Simulation summary

When ZrSi₅C₄Ge₂ [P3m1, No. 156] is calculated with HSE12s, the volume is 14.1 Å³ per atom.
When C₃H₁₂GaN [R3m, No. 160] is calculated with rVV10, the calculated bandgap is 5.33 eV.
We ran PBEsol on Sr₂Pd₃Ge [R3̄m, No. 166] (remark: without LO-TO splitting) and found that its highest optical phonon frequency at Γ is 203 cm-1.
We ran GW (G0W0 from HSE06) on SnSiO₃ [R3̄, No. 148] and found that its calculated minimum direct band gap is 5.035 eV.
We ran PBEsol on Ba₂GeS₄ [Ama2, No. 40] and found that its calculated minimum direct band gap is 2.654 eV.
When GaAl₄As₂Bi₃ [I4̄m2, No. 119] is calculated with TPSS, the volume is 28.9 Å³ per atom.
We ran r2SCAN on ZrAuInSn [Pmmm] and found that its D_calc is 10.38 g/cm^3, its average nearest-neighbor distance ⟨dNN⟩ is 3.010 Å, its unit-cell edge length a is 4.165 Å, its unit cell dimension b is 4.347 Å, its cell parameter along the c axis is 4.608 Å and its mean distance d_avg of the 12 nearest atoms from the In site is 3.094 Å.
We ran PET-MAD-S 1.6 (machine-learned potential) on Be₂PbS₃ [P3̄m1, No. 164] (remark: without LO-TO splitting) and found that its highest optical phonon frequency at Γ is 474 cm-1.
When Pt₂Si [P6̄2m, No. 189] is calculated with r2SCAN, the lowest optical-branch frequency at the BZ center (negative for an imaginary mode) is -44.63 cm-1.
We ran MACE-MPA-0+D3(BJ) (machine-learned potential) on epsilon-InSe (+1.5% uniaxial strain along [11-20]) and found that its volume is 30.4 Å³ per atom.
We ran mBEEF on Al₄N₂AsSb [Pmm2, No. 25] and found that its formation energy per atom is -0.56 eV per atom.
We ran MGGAC on FrAgF₅ [C2/m, No. 12] and found that its near-Fermi-level density of states (DOS, window half-width ≈ 0.2 eV) is 0.077 states/eV per atom.